Task: estimate the HSE12 result for YMn2Si2 (I4/mmm, #139).
Answer: computed electronic band gap 0.0 eV

Task: estimate the DFT-HSE06 result for O-site P (3-fold site) in magnesium orthovanadate (R-3m, #166) (1-in-32 replacement).
Answer: computed largest gap near EF 1.508 eV, computed energy of the lowest unoccupied state relative to the highest occupied state 1.508 eV, net spin magnetization integrated over the cell 1 Bohr magnetons and maximum atom-resolved spin moment 0.319 Bohr magnetons
Experimentally, undoped Mg3V2O8 (Cmce) has an optical gap of 3.85 eV (fundamental absorption boundary, optical absorption).

Q: What does optB86b-vdW give for a sheet of MoReS3Se (Cm) (3 layers)?
A: The D(E) averaged from about 0.2 eV below to about 0.2 eV above EF is 0.503 states/eV per atom.

Q: What does r2SCAN+SOC give for a neutral native C interstitial in Hf3Ti2W3C4 (P3m1, #156) (48-atom cell, chemical potentials of the pure elements) (remark: doubtful: it includes the strain energy of another functional's geometry)?
A: The E_form is -2.7 eV.

Q: What does DFT-r2SCAN give for the (100) surface of BaAu2P4 (Fddd) (4.9 Å film)?
A: The ionization potential is 3.8 eV.

Q: What does DFT-PBEsol give for the Ag2Al (100) surface (P4/nmm, #129) (slab thickness = 10.0 Å)?
A: The electron work function is 4.3 eV.

Task: estimate the DFT-PBEsol result for the MgLaSi2 (110) surface (I41/amd, #141) (slab thickness = 7.6 Å) (remark: doubtful).
Answer: D(E) averaged from about 0.2 eV below to about 0.2 eV above EF 0.390 states/eV per atom

Q: What does rSCAN give for Cl substituting for S (site 1 of 3) in NbW3S3Se5 (P3m1) (1 in 9)?
A: The D(E) averaged from about 0.4 eV below to about 0.4 eV above EF is 0.311 states/eV per atom.

Task: estimate the DFT-HSE06 result for InAl4P5 (I-4m2, #119).
Answer: computed largest gap near EF 2.198 eV and computed energy of the lowest unoccupied state relative to the highest occupied state 2.198 eV

Q: What does HSEsol give for MgNiSi (P4/nmm, #129)?
A: The D(E) averaged from about 0.4 eV below to about 0.4 eV above EF is 0.370 states/eV per atom.

Task: estimate the r2SCAN+rVV10 result for the Ir4Rh4Ni (110) surface (I4/mmm, #139) (slab thickness = 11.3 Å).
Answer: surface energy σ 3.2 J/m^2

Q: What does DFT-r2SCAN give for a neutral vacant Te site (next to 1 Au and 3 Ni) in AuNi5Te8 (I-4m2, #119) (28 atoms/cell)?
A: The D(E) averaged from about 0.4 eV below to about 0.4 eV above EF is 0.578 states/eV per atom.

Task: estimate the r2SCAN+D3(BJ) result for an isolated sheet of GaAl2Te3 (C2/m, #12) (2-layer slab).
Answer: avg. NN distance rNN 2.574 angstrom, vertical distance between the top and bottom atoms 13.15 angstrom and avg. interlayer spacing 7.677 angstrom

Task: estimate the DFT-PBEsol result for Si-site W in ε-FeSi-type nickel monosilicide (1-in-16 replacement).
Answer: substitution energy E_sub 0.9 eV

Q: What does HSE12s give for the Cs2TlAs (010) surface (P21/m, #11) (slab thickness = 7.5 Å)?
A: The computed direct band gap is 0.858 eV.

Q: What does DFT-r2SCAN give for Bi-site Si (site 2 of 2) in SrPdBi2O6 (R3, #146) (1-in-8 replacement)?
A: The substitution energy E_sub is -2.5 eV.